r2SCAN run on LaPdIn4 (Cmcm) finished: cell volume per atom = 24.1 A^3/atom